DFT results

compound & symmetry & case & method & remark & calculated electronic band gap [eV] & measured \\
\hline
α-C$_2$SiTi$_3$ & - & +1% biaxial strain in the (10-10) plane & HSEsol & - & 0.0 & unstrained C2SiTi3 (P63/mmc): band gap 0 eV (a metal, no gap) \\
Al$_4$AsGa$_2$P$_5$ & Cm, #8 & - & DFT (LDA) & - & 1.4 & - \\
SrBi4O6Br2 & I4/mmm & - & HSE06+D3(BJ) & doubtful & 0.6 & - \\
iron tin selenide (Fe$_3$SnSe$_2$) & P6$_3$/mmc, #194 & - & hybrid DFT (HSE06) & - & 0.0 & - \\
sodium iron tin sulfide (Na$_2$FeSnS$_4$) & Fmm2, #42 & - & DFT (LDA) & - & 0.0 & NaSn0.5Fe0.5S2 (alloy, trigonal, R-3m): band gap 1.5 eV (powder) \\
Nb$_6$NiBi$_2$ intermetallic & P$\bar{6}$2m, #189 & - & hybrid DFT (HSE06) & - & 0.0 & - \\
manganese platinum telluride (MnPtTe) & R3m, #160 & -1.5% uniaxial strain along [1-100], other dimensions held & DFT (r2SCAN) & - & 0.0 & - \\
NbPtAl intermetallic & P$\bar{6}$2m, #189 & - & optPBE-vdW & - & 0.0 & - \\